When hexagonal scandium magnesium oxide Sc2MgO (P63/mmc, No. 194) is calculated with DFT-r2SCAN, the ρ is 3.11 g/cm3, the formation energy with respect to competing phases is 72 meV/atom, the cohesive energy is 4.72 eV/atom and the electronic density of states at the Fermi level N(EF) is 0.66 per eV per atom. We ran r²SCAN+rVV10 on rhombohedral TaBSe (R-3m, No. 166) and found that its ρ is 9.97 g/cm3, its formation energy with respect to competing phases is -36 meV/atom, its cohesive energy is 6.66 eV/atom and its electronic density of states at the Fermi level N(EF) is 0.16 per eV per atom. When tetragonal NdTeF (P4/nmm, No. 129) is calculated with DFT-r2SCAN, the ρ is 7.17 g/cm3 and the formation energy with respect to competing phases is 46 meV/atom. We ran r²SCAN+rVV10 on tetragonal CuAu2AsTe4 (I-42m, No. 121) and found that its ρ is 7.51 g/cm3, its formation energy with respect to competing phases is 121 meV/atom, its cohesive energy is 3.05 eV/atom and its electronic density of states at the Fermi level N(EF) is 0.41 per eV per atom. When V4CN (C2/m) is calculated with DFT-r2SCAN, the ρ is 6.01 g/cm3, the formation energy with respect to competing phases is 28 meV/atom, the cohesive energy is 5.99 eV/atom and the electronic density of states at the Fermi level N(EF) is 0.57 per eV per atom. We ran DFT-r2SCAN on monoclinic intermetallic La7Rh5 (Cm, No. 8) and found that its ρ is 7.49 g/cm3, its formation energy with respect to competing phases is 59 meV/atom, its cohesive energy is 5.22 eV/atom and its electronic density of states at the Fermi level N(EF) is 0.65 per eV per atom. We ran DFT-r2SCAN on DyCo2Ge2 (I4/mmm) and found that its ρ is 9.01 g/cm3, its formation energy with respect to competing phases is -66 meV/atom and its electronic density of states at the Fermi level N(EF) is 0.49 per eV per atom. When LiNbO3-type PbZnO3 (R3c) is calculated with DFT-r2SCAN, the ρ is 8.72 g/cm3, the formation energy with respect to competing phases is 12 meV/atom and the cohesive energy is 3.78 eV/atom. In experiments on HgCl2 (Pnma), the density is 5.45 g/cm³ (293 K). We ran rev-vdW-DF2 on orthorhombic mercury chloride HgCl2 (Pnma, No. 62) and found that its ρ is 5.48 g/cm3 and its formation energy with respect to competing phases is -85 meV/atom. We ran DFT-r2SCAN on Ba3Ir2O9 (R-3c) and found that its ρ is 7.64 g/cm3, its formation energy with respect to competing phases is -28 meV/atom and its cohesive energy is 5.17 eV/atom. We ran DFT-r2SCAN on monoclinic calcium lanthanum tantalum oxide Ca2LaTaO6 (Pc, No. 7) and found that its ρ is 6.04 g/cm3, its formation energy with respect to competing phases is -9 meV/atom and its cohesive energy is 6.76 eV/atom. When tetragonal intermetallic La3ZrPd12 (P4/mmm, No. 123) is calculated with DFT-r2SCAN, the ρ is 10.36 g/cm3, the formation energy with respect to competing phases is 5 meV/atom, the cohesive energy is 4.99 eV/atom and the electronic density of states at the Fermi level N(EF) is 0.21 per eV per atom.